DFT results

crystal  theory  result
selenium incorporated in the film on the Si site surrounded by 7 Ti and 2 Si atoms (site 6) in wide sample 3 of silicon contacted with amorphous Ti₀.₅₀Si₀.₅₀  a tunnelling model on HSE06 (our DFT code, unrelaxed)  log10 of the specific contact resistivity in Ω·cm² -9.28
O/Zn(1 ML)/Rh(111)  PET-MAD (a learned potential)  O chemisorption energy at 1/4 ML -3.19 eV; oxygen adsorption energy for the coverage step from 1/4 to 1/2 ML -2.57 eV; O adsorption energy (θ = 1/2 → 1 ML) -0.231 eV; vertical vibrational frequency of oxygen at a coverage of 1/4 monolayer 413 cm^-1
O-covered Fe(110)  the mean of r²SCAN and BEEF-vdW  O chemisorption energy at 1/4 ML -3.41 eV; oxygen adsorption energy for the coverage step from 1/4 to 1/2 ML -2.25 eV; O adsorption energy (θ = 1/2 → 1 ML) -1.33 eV; adsorbate-induced work function change at 1/4 ML 0.50 eV; vertical vibrational frequency of oxygen at a coverage of 1/4 monolayer 477 cm^-1; E(swapped) − E(unswapped) for the top two layers under oxygen 0.00 eV atom⁻¹
phosphorus dopant replacing silicon at site 3 of plane 1, next to 2 Ti, 2 Ge and 2 Si atoms, at the interface between Si₀.₅Ge₀.₅ and amorphous Ti₀.₃₃(Si,Ge)0.67 (sample 4)  r2SCAN  ΔV (doped − undoped) -2.30 Å^3; energy change remaining after removal of the dopant 0.0017 eV; magnitude of the volume change remaining once the dopant is removed 0.22 Å^3
model B (001) Si/SiO₂ interface strained by +1.4% with Zn moving along Si³⁺-O-Si⁴⁺ (crossing site 1, Si-O-Si angle 123°)  HSE06  ΔE of the hop -0.410 eV; hopping barrier 0.894 eV
oxygen on a monolayer of Pt on Ir(111), after 30 L of O2 at 400 K  kinetic Monte Carlo on PET-MAD (a learned potential)  O_ads coverage 0.47 ML
C diffusion hop along (NH)_O–Si⁴⁺–O in Si(001)/SiO₂ interface model A (around site 28, ∠Si–O–Si = 148° and 148°)  r²SCAN (VASP, relaxed)  ΔE of the hop 0.927 eV; hopping barrier 2.62 eV
O₂ on Os(0001) subjected to -3% strain in the presence of 1/2 ML of O adatoms  PET-MAD (a learned potential)  O₂ dissociation barrier 0.00 eV; O₂ dissociative adsorption energy E_ads -5.04 eV
Σ = 5 (310) coincidence-site-lattice boundary in Mo with S occupying interstitial void 1 in a 2-fold cell  PET-MAD (a learned potential, grain ang: 18, relaxed ang: 13)  grain boundary segregation energy per defect -2.66 eV; excess volume V_ex 0.508 angstrom
chemisorbed oxygen on Pd(111) with +3.5% lattice strain  PET-MAD (a learned potential)  O chemisorption energy at 1/4 ML -2.42 eV; oxygen adsorption energy for the coverage step from 1/4 to 1/2 ML -1.85 eV; O adsorption energy (θ = 1/2 → 1 ML) -0.592 eV; vertical vibrational frequency of oxygen at a coverage of 1/4 monolayer 420 cm^-1
COF2 exchanging with F3Si-OCF3  OrbMol (a learned potential, on PBE0 structures)  activation barrier 1.753 eV; energy of products relative to reactants -0.436 eV
formation of H₃C–GeH₂–SiH₃ from GeH₂ and H₃C–SiH₃ by insertion  HSE06 (Psi4)  ΔE‡_ins 68.71 kJ/mol; ΔE_r -146.76 kJ/mol; attacker singlet/triplet gap 104.18 kJ/mol
P diffusion (q = +1) along Si⁴⁺–O–Si⁴⁺ in a-SiO₂ (model A, crossing 5, ∠Si–O–Si = 125°)  HSE06  E_f (relative to the atom in c-Si and the same-charge host) -1.56 eV; ΔE of the hop 0.151 eV; hopping barrier 2.35 eV
P_Si at the a-Ti₀.₅₀Si₀.₅₀/Si contact (sample 7, plane 1, site 3, neighbours: 4 Ti, 2 Si)  PET-MAD (a learned potential, unrelaxed)  segregation energy ΔE_seg vs. bulk -0.756 eV
(101̄4) GB in Ru with S inserted in interstice 1  r²SCAN (CP2K, on a learned potential's structure)  area-specific resistance (ASR) 0.5745 fΩ m²
Σ = 19 (116) molybdenum grain boundary  LDA (CP2K, on a learned potential's structure)  area-specific resistance (ASR) 0.8187 fΩ m²